- Hf4Rh5Ir (C2/m): DFT-r2SCAN reflectance at 450 nm 47 %, reflectance at 550 nm 51 %, reflectance at 633 nm 54 %, reflectance at 650 nm 54 %
- NbCrPt2 (No. 123): DFT-r2SCAN reflectance at 450 nm 57 %, reflectance at 550 nm 58 %, reflectance at 633 nm 56 %, reflectance at 650 nm 55 %